{"formula": "4H-silicon carbide", "case": "Ti_Si–P_Si complex, 4H polytype, charge 0, spin 1/2, on the quasi-cubic site of Si and the quasi-cubic site of Si, about C1 symmetry, nucleus: Si with 4 C at 1.84 to 1.90 Å, 3.19 Å from the atom with the most spin", "xc": "DD-PBE0 on HSE06 geometries", "net spin on the atom (in its Voronoi cell) [electrons]": 0.011}
{"formula": "ferroelectric orthorhombic hafnium oxide", "case": "Si_Hf–Si_Hf complex, charge +1, spin 1/2, about C1 symmetry, nucleus: Hf with 7 O at 2.04 to 2.32 Å, 2.32 Å from the atom with the most spin", "xc": "r2SCAN on HSE06 geometries", "remark": "a lower, rearranged state exists; the electron may be partly the host's own", "net spin on the atom (in its Voronoi cell) [electrons]": -0.006}
{"formula": "ordered Hf0.5Zr0.5O2", "sg": "No. 7", "case": "C_O–C_O complex, polar orthorhombic phase, Hf and Zr in alternate (001) planes, charge -1, spin 1/2, on the O site with 2 Hf and 2 Zr at a mean 2.19 Å and the O site with 2 Hf and 2 Zr at a mean 2.19 Å, about C1 symmetry, nucleus: C with 1 C at 1.46 Å, 2 Zr at 2.19 to 2.21 Å and 2 Hf at 2.33 to 2.56 Å, part of the defect and with the most spin", "xc": "r2SCAN on HSE06 geometries", "remark": "this charge is never the stable one", "net spin on the atom (in its Voronoi cell) [electrons]": 0.400}